Calculated properties

tetragonal Au2KSb2 (P4/nmm)
functional: r2SCAN+rVV10
ρ_calc: 8.77 g/cm^3
energy relative to competing phases: 21 meV/atom
atomization energy per atom: 3.12 eV per atom
density of states at the Fermi energy: 0.32 per eV per atom